{"compound": "tetragonal Ba2Sr4PbSnO2", "space_group": "#115", "method": "LDA (VWN)", "remark": "doubtful: it includes the strain energy of another functional's geometry", "formation energy referenced to the P4/mmm phases of Sr6PbSnO2 and Ba6PbSnO2 [meV/atom]": 22.83}
{"compound": "tetragonal Ba5SrPbSnO2", "space_group": "#123", "method": "PBE+D3", "formation energy referenced to the P4/mmm phases of Sr6PbSnO2 and Ba6PbSnO2 [meV/atom]": 6.964}